According to r2SCAN + T-matrix and Boltzmann transport, carbon-site palladium in 4H-silicon carbide (4H polytype, C(h) site, q = +2, no phonon-carrier scattering, directionally averaged) (remark: this method missed its lab check on dopants that give free carriers; the defect's scattering is probably a little low) has a κ_lat(300 K) at a defect concentration of 1×10¹⁷ cm⁻³ of 424 W m-1 K-1, a κ_L at room temperature with 1 × 10¹⁸ defects/cm³ of 402 W m-1 K-1, a 300 K lattice thermal conductivity at a defect density of 1E19 cm-3 of 329 W m-1 K-1 and a lattice thermal conductivity at room temperature for a defect concentration of 1 × 10²⁰ cm⁻³ of 156 W m-1 K-1. At the HSE06 (partly with r2SCAN force constants) + T-matrix and Boltzmann transport level, carbon on a lattice site in diamond cubic silicon (neutral, defect concentration 1 × 10²⁰ cm⁻³) (remark: the same calculation in r2SCAN missed its lab check) shows a lattice thermal conductivity at room temperature with defect scattering from the mass difference only of 155 W m-1 K-1 and a phonon thermal conductivity at room temperature with defect-induced force-constant changes but no mass difference of 133 W m-1 K-1. At the HSE06 (partly with r2SCAN force constants) + T-matrix and Boltzmann transport level, the oxygen monovacancy (V_O) in rhombohedral indium gallium zinc oxide in #160 (ordered structure, O site coordinated by 3 Ga and 1 Zn, neutral charge state, defect concentration 1×10²⁰ cm⁻³) (remark: the same calculation in r2SCAN missed its lab check; the real, disordered material conducts heat much less well; a lower structure may have been missed; this charge state may not be the stable one) shows a lattice thermal conductivity perpendicular to the c axis at room temperature of 23.3 W m-1 K-1 and a lattice thermal conductivity along the c axis at room temperature of 18.1 W m-1 K-1. According to r2SCAN + T-matrix and Boltzmann transport, Sb on Ga's site in β-Ga2O3 in C2/m (octahedral Ga site, neutral, 1e20 defects/cm³, axes b < c < a) (remark: this method missed its lab check) has a lattice contribution to the thermal conductivity parallel to a at room temperature of 10.1 W m-1 K-1, a κ_ph (∥ b, T = 300 K) of 16.8 W m-1 K-1 and a κ_ph (⊥ ab, T = 300 K) of 13.4 W m-1 K-1. According to HSE06 (partly with r2SCAN force constants) + T-matrix and Boltzmann transport, sulfur on a lattice site in cubic diamond (carbon) (defect charge +2, carrier-phonon scattering not included) (remark: the same calculation in r2SCAN missed its lab check on dopants that give free carriers; from a small supercell, whose images affect the defect strongly) has a κ_lat(300 K) at a defect concentration of 1×10¹⁷ cm⁻³ of 2610 W m-1 K-1, a κ_L at room temperature with 1 × 10¹⁸ defects/cm³ of 2520 W m-1 K-1, a 300 K lattice thermal conductivity at a defect density of 1E19 cm-3 of 2020 W m-1 K-1, a lattice thermal conductivity at room temperature for a defect concentration of 1 × 10²⁰ cm⁻³ of 1090 W m-1 K-1 and a phononic thermal conductivity at room temperature with 1 × 10²¹ defects per cubic centimetre of 455 W m-1 K-1. At the PBEsol (partly with r2SCAN force constants) + T-matrix and Boltzmann transport level, aluminum-site scandium in sapphire (alumina) (neutral, defect concentration 1 × 10²⁰ cm⁻³) (remark: the same calculation in r2SCAN missed its lab check) shows a lattice thermal conductivity perpendicular to the c axis at room temperature of 32.2 W m-1 K-1 and a lattice thermal conductivity along the c axis at room temperature of 31.9 W m-1 K-1. According to PBEsol (partly with r2SCAN force constants) + T-matrix and Boltzmann transport, interstitial Ta in wurtzite AlN in P63mc (charge +5, no free-carrier scattering, 1e20 defects/cm³, averaged over directions) (remark: the same calculation in r2SCAN missed its lab check on dopants that give free carriers; the defect's scattering is probably a little low) has a lattice thermal conductivity at room temperature with defect scattering from force-constant changes only (defect mass neglected) of 111 W m-1 K-1. According to HSE06 (partly with r2SCAN force constants) + T-matrix and Boltzmann transport, oxygen-site phosphorus in bixbyite indium oxide in #206 (off-centre P configuration, q = +1, n_def = 1 × 10^20 cm^-3, phonon–electron scattering omitted) (remark: the same calculation in r2SCAN missed its lab check on dopants that give free carriers) has a lattice thermal conductivity at room temperature with defect scattering from the mass difference only of 12.7 W m-1 K-1.